Calculated properties

| Formula | Case | Functional | Remark | Shortest Cl(adsorbate)–Ta(surface) bond length [Å] | Cl-Ta bond length to surface (max) [Å] | Perpendicular height above the outermost heavy atom of the adsorbate-free substrate [Å] |
|---|---|---|---|---|---|---|
| pristine tantalum (110) substrate | Cl atom (bonded to 3 Ta of the surface) of reacted AlMe2Cl (split into C2H5Al (on Ta), H (on Ta) and Cl (on Ta)), coverage = 0.81/nm2 | r2SCAN+rVV10 | other products may be lower | 2.54 | 2.63 | 1.9 |